{"formula": "additional aluminum atom in an a-C:H matrix with 36 atomic percent hydrogen", "case": "for q = 0, averaged over cells with only the lowest-energy site of each counted", "xc": "DD-PBE0 on r2SCAN geometries", "remark": "not checked against measurements; the glass is a bond-switching model; the glass settled further in some cells; an electronic state is unsure", "solution energy (against a free Al atom) [eV]": -1.87}
{"formula": "gold interstitial in amorphous Ta50Si20N30", "case": "largest interstitial voids as initial sites, relaxed, arithmetic mean over sites", "xc": "PBEsol on r2SCAN geometries", "remark": "not checked against measurements; a learned potential made the glass; the glass settled further at some sites", "solution energy (against bulk Au) [eV]": 0.45}
{"formula": "ruthenium interstitial in amorphous ZrO2", "case": "defect charge +3, EF at mid-gap, mean over cells (lowest-energy site in each)", "xc": "PBEsol on r2SCAN geometries", "remark": "not checked against measurements; a learned potential made the glass", "solution energy (against bulk Ru) [eV]": 2.05, "solution energy (against a free Ru atom) [eV]": -5.71}
{"formula": "ZrB2", "sg": "P6/mmm, #191", "case": "Al replacing Zr", "xc": "RPBE on r2SCAN geometries", "remark": "not checked against measurements; may not be converged with the cell's size", "solution energy (against bulk Al and bulk Zr) [eV]": 3.42}
{"formula": "W2N", "sg": "I41/amd, #141", "case": "Cu replacing W", "xc": "optB86b-vdW on r2SCAN geometries", "remark": "not checked against measurements; the host's order may not be its lowest", "solution energy (against bulk Cu and bulk W) [eV]": 0.47}
{"formula": "ZrN", "sg": "Fm-3m, #225", "case": "Cl trapped at a vacancy of N, Cl adjacent to 6 Zr and 12 N, including the cost of creating the N vacancy, relative to gas-phase Cl2 and pure nitrogen", "xc": "DFT (r2SCAN)", "remark": "not checked against measurements", "solution energy (without zero-point energy) [eV]": 4.29, "solution energy (with zero-point energy) [eV]": 4.33}
{"formula": "ruthenium interstitial in amorphous Ta3N5", "case": "defect charge +4, EF at mid-gap, mean over cells (lowest-energy site in each)", "xc": "DFT (r2SCAN)", "remark": "not checked against measurements; a learned potential made the glass; the glass settled further in some cells", "solution energy (against bulk Ru) [eV]": 0.22, "solution energy (against a free Ru atom) [eV]": -6.05}
{"formula": "an extra Hf atom in amorphous Ta4N5", "case": "relaxed from the largest voids, mean over sites", "xc": "PBEsol on r2SCAN geometries", "remark": "not checked against measurements; a learned potential made the glass; the glass settled further at some sites", "solution energy (against bulk Hf) [eV]": -1.68}